Computed values

DFT-r2SCAN predicts that the (010) surface of orthorhombic MnNiGe [Pnma] (3.6 Å film) has a mean nearest-neighbour distance of 2.379 Å, a distance between the top and bottom atomic planes of the slab of 2.532 Å and a separation of the closest pair of atoms of 2.325 Å.

DFT-HSE06 gives tetragonal PtTl2Cl4Br2 (101) [I4/mmm] (5.7 Å film) a mean nearest-neighbour distance of 2.559 Å, a distance between the top and bottom atomic planes of the slab of 3.011 Å and a separation of the closest pair of atoms of 2.323 Å.

DFT-r2SCAN predicts that hexagonal NiPd3 (0001) [P63/mmc] (6.6 Å film) has a mean nearest-neighbour distance of 2.645 Å, a distance between the top and bottom atomic planes of the slab of 4.428 Å and a separation of the closest pair of atoms of 2.583 Å.

DFT-PBEsol gives rhombohedral AlCu6Co (11-20) [R-3m] (4.0 Å film) a mean nearest-neighbour distance of 2.425 Å, a distance between the top and bottom atomic planes of the slab of 2.298 Å and a separation of the closest pair of atoms of 2.368 Å.

DFT-PBEsol predicts that a (110)-cut slab of RhZr3N (about 9 Å thick (on the ordered crystal's own axes), with Hf for the outermost Zr) has a mean nearest-neighbour distance of 2.267 Å, a thickness t measured between outermost atomic centres of 8.210 Å and a substituent–host NN distance in the slab of 2.035 Å.

DFT-PBEsol gives hexagonal NiPt5 (10-10) [P-62m] (8.1 Å film) a mean nearest-neighbour distance of 2.589 Å, a distance between the top and bottom atomic planes of the slab of 6.602 Å and a separation of the closest pair of atoms of 2.565 Å.

DFT-r2SCAN gives the (110) surface of Zr4CN3 [P4/mmm] (11.5 Å film) a mean nearest-neighbour distance of 2.246 Å, a distance between the top and bottom atomic planes of the slab of 9.413 Å and a separation of the closest pair of atoms of 2.168 Å.

DFT-r2SCAN predicts that rhombohedral Sc2YN (11-20) [R-3m] (4.9 Å film) has a mean nearest-neighbour distance of 2.393 Å, a distance between the top and bottom atomic planes of the slab of 3.473 Å and a separation of the closest pair of atoms of 2.024 Å.

DFT-r2SCAN predicts that hexagonal Mo3CsS3 (0001) [P63/m] (4.4 Å film) has a mean nearest-neighbour distance of 2.575 Å, a distance between the top and bottom atomic planes of the slab of 2.153 Å and a separation of the closest pair of atoms of 2.421 Å.

DFT-r2SCAN predicts that monoclinic Ni3BaP2 (100) [C2/m] (6.6 Å film) has a mean nearest-neighbour distance of 2.377 Å, a distance between the top and bottom atomic planes of the slab of 4.504 Å and a separation of the closest pair of atoms of 2.184 Å.

DFT-r2SCAN predicts that hexagonal GaCu2Zr (10-10) [P63/mmc] (3.6 Å film) has a mean nearest-neighbour distance of 2.547 Å, a distance between the top and bottom atomic planes of the slab of 3.058 Å and a separation of the closest pair of atoms of 2.496 Å.

DFT-PBEsol predicts that tetragonal AgLi2NaI4 (100) [I-42m] (13.2 Å film) has a mean nearest-neighbour distance of 2.752 Å, a distance between the top and bottom atomic planes of the slab of 13.10 Å and a separation of the closest pair of atoms of 2.597 Å.